| Formula | Case | Functional | TS Ni···H distance (bond cleavage) [angstrom] | Magnitude of the imaginary frequency at the transition state in the rigid-slab approximation [cm⁻¹] | net Bader charge of the adsorbate at the transition state [e] | Zero-point vibrational energy correction to the forward reaction barrier [eV] |
|---|---|---|---|---|---|---|
| the reaction NiH(tmeda)Cl* → Ni(tmeda)Cl* + H* on Al-terminated Ni2Al3(10-11) | tmeda: tetramethylethylenediamine | rev-vdW-DF2 | 2.88 | 447 | -2.89 | -0.07 |